Simulation summary

rock-salt TaC (Fm$\bar{3}$m) was studied in r2SCAN, where its spectral width of the hyperbolic region equals 0.00 eV, its CIELAB chroma equals 29, its L* value equals 82, its red–green coordinate a* equals -2, its color coordinate b* equals 29.2 and its smallest principal plasma frequency ħω_p equals 8.44 eV.